When ordered Ta0.5Nb0.5O2 in #113 is calculated with WC, the electronic DOS in a window of about ±0.4 eV centered on the Fermi energy is 0.441 states/eV per atom.
When Co6GeSi5 in #25 is calculated with AM05, the electronic DOS in a window of about ±0.4 eV centered on the Fermi energy is 0.763 states/eV per atom, the spin polarization ratio near the Fermi energy is -3.98 % and the maximum atom-resolved spin moment is 0.282 μ_B.
We ran r2SCAN meta-GGA on ordered Zr0.5Hf0.5Si2 in #13 and found that its electronic DOS in a window of about ±0.4 eV centered on the Fermi energy is 0.315 states/eV per atom.
When In in #12 is calculated with LDA (VWN), the electronic DOS in a window of about ±0.4 eV centered on the Fermi energy is 0.496 states/eV per atom.
When Mo2N4TaW in #156 is calculated with GGA-PBE, the electronic DOS in a window of about ±0.4 eV centered on the Fermi energy is 0.411 states/eV per atom.
When H3LiNbO in #2 is calculated with GGA-PBEsol, the electronic DOS in a window of about ±0.4 eV centered on the Fermi energy is 0.169 states/eV per atom.
We ran WC on CPbSiSn in #156 and found that its electronic DOS in a window of about ±0.4 eV centered on the Fermi energy is 0.332 states/eV per atom.
We ran GGA-PBE on Ag11CuSn4 in #42 (ε_biax = +3% in the (010) plane, all other strains zero) and found that its electronic DOS in a window of about ±0.4 eV centered on the Fermi energy is 0.277 states/eV per atom, its strain-induced change in total energy is 16.95 meV/atom and its mean in-plane stress (negative in compression) is 4.376 GPa.